Computed values

We ran r²SCAN on a (11-20)-oriented film of NiAuSnSb (slab thickness of about 10 Å, indexed in the ordered cell, Sn atoms nearest the surface replaced with Ge) and found that its density of electronic states g(E) within roughly 0.2 eV on either side of the Fermi level is 0.521 states/eV per atom.
When VTa$_{2}$NbC$_{4}$ (11-20) (space group R3m) (4.6 Å slab) is calculated with HSE, the computed E$_{g}$ is 0.00 eV.
We ran PET-OMat-S (machine-learned potential) on La$_{5}$NS$_{4}$ (110) (space group I4/mmm) (8.6 Å slab) and found that its surface energy per unit area is 0.43 J/m2.
We ran PBEsol+DMFT on a Mo substitutional on Bi in Ta$_{3}$Bi$_{2}$S$_{6}$ (space group P6$_{3}$/mcm) (1 out of 8) and found that its largest local d moment surviving at long times in the paramagnet is 3.437 Bohr magnetons and its largest unscreened (instantaneous) d-shell local moment is 3.649 Bohr magnetons.
We ran GGA-PBEsol on a Mn substitutional on Y in Y$_{2}$C$_{3}$N$_{6}$ (space group C2/m) (Mn doping level: 12.5%) and found that its computed energy gap between occupied and unoccupied states is 0.718 eV.
We ran HSE on the (100) surface of In3Al2N2P3 (space group Imm2) (7.5 Å film) and found that its computed minimum direct band gap is 1.299 eV.
When KSnH (100) (space group Ama2) (11.7 Å slab) is calculated with sX-LDA, the conduction band minimum below the vacuum level is 2.75 eV.
When a Si substitutional on C in α-Nb$_{2}$C (space group Pnma) (1 out of 8) is calculated with r²SCAN, the ΔE$_{sub}$ is 3.13 eV.
We ran HSE on a (11-20) film of Ni2AgIn2 (about 9 Å thick) and found that its density of electronic states g(E) within roughly 0.2 eV on either side of the Fermi level is 0.438 states/eV per atom.
We ran MS0 on BiSb$_{3}$Te$_{3}$S$_{3}$ (space group Pm) (remark: doubtful: it includes the strain energy of another functional's geometry) and found that its ΔE$_{mix}$ vs. P21/m BiSb$_{3}$S$_{6}$ and P21/m BiSb$_{3}$Te$_{6}$ is 29.56 meV per atom.
When the (110) surface of Y4TaN5 (space group I4) (15.8 Å film) is calculated with HSE, the density of electronic states g(E) within roughly 0.2 eV on either side of the Fermi level is 0.315 states/eV per atom.
When a sheet of CaI2 (space group R-3m) (2 layers) is calculated with PET-OMat-S+D3(BJ) (machine-learned potential), the cleaving energy is 0.19 J/m2.
We ran LDA on neutral F in an interstitial position in ordered In$_{0.8}$Ga$_{0.2}$N (space group R3m) (supercell size: 30 atoms, reference: pure elements) (remark: doubtful: it includes the strain energy of another functional's geometry) and found that its E$_{f}$ is -1.38 eV.
We ran HSE on a (11-20)-oriented film of BaPdAgZn (thickness of about 9 Å, with substitution of the outermost Ag by Cu) and found that its density of electronic states g(E) within roughly 0.2 eV on either side of the Fermi level is 0.331 states/eV per atom.
When Ca$_{2}$AgCu$_{2}$ (010) (space group C2/c) (11.1 Å slab) is calculated with GGA-PBEsol, the electron work function is 3.16 eV.
We ran GGA-PBEsol on a P substitutional on O (site 2 of 3) in LaBiAl$_{2}$O$_{6}$ (space group Imm2) (P doping level: 2.78%) (remark: doubtful: the cell isn't fully relaxed) and found that its net spin magnetic moment per cell is 1 Bohr magnetons and its largest on-site spin moment is 0.289 Bohr magnetons.